Computed values

Calculations on the (001) facet of Al$_2$GeO$_5$ [Cmcm] (slab thickness = 4.7 Å) with PBEsol+D3 yield an E$_{vac}$ − E$_{CBM}$ of 3.18 eV. With r2SCAN+rVV10, we obtain for the (100) facet of Bi$_2$O$_2$S [Pnnm] (slab thickness = 3.8 Å) a surface energy of 0.56 J m-2. With MACE-MPA-0 (machine-learned potential), we obtain for sodium substituting for calcium in Ca$_2$SiS$_4$ [Fddd] (1 in every 8 substituted) an energy of substitution of 2.09 eV. Calculations on Sc4Ge2O [I4/mmm] with MACE-MPA-0 (machine-learned potential) yield a ΔE$_f$ of -1.44 eV per atom. Calculations on SrCaMg4Ag2 [Pmm2] with HSE06 hybrid DFT yield a N(E) within ~0.4 eV of E$_F$ of 0.518 states/eV per atom. With r2SCAN meta-GGA, we obtain for a neutral Ir vacancy in La2Ir3Ga [R-3m] (24-atom cell) a mean radial displacement of the defect's first coordination shell (positive outward) of 0.018 Å and a maximum host-atom displacement of 0.139 Å. Calculations on SrY$_2$Ni$_4$Ga$_2$ intermetallic [C2/m] with HSE06 hybrid DFT (remark: doubtful: it includes the strain energy of another functional's geometry) yield a ΔE$_f$ of -0.48 eV per atom. With r2SCAN meta-GGA, we obtain for osmium substituting for iron in FeCo$_4$Ga$_3$ intermetallic [P4/mmm] (1 in every 4 substituted) (remark: doubtful) an energy of substitution of 1.14 eV. Calculations on MgZn$_5$B$_2$N$_6$ [I4/mmm] with HSE06 hybrid DFT (remark: doubtful: it includes the strain energy of another functional's geometry) yield a mixing energy relative to Mg$_3$BN$_3$ and Zn$_3$BN$_3$ in the P4/mmm structure of -14.48 meV atom⁻¹. Calculations on LaCoAl intermetallic [P2$_1$/c] with SCAN+rVV10 yield a N(E) within ~0.4 eV of E$_F$ of 0.644 states/eV per atom. With HSEsol, we obtain for the SrCrMn2F8(100) surface [Cmmm, #65] (10.5 Å thick film) (remark: not the ground state) a max. atomic spin moment m$_s$ of 4.455 μ_B. With r2SCAN meta-GGA, we obtain for a neutral lead monovacancy in potassium lead hafnium selenide K$_2$PbHfSe$_4$ [P2/m] (32 atoms per supercell) a mean radial displacement of the defect's first coordination shell (positive outward) of 0.011 Å and a maximum host-atom displacement of 0.157 Å.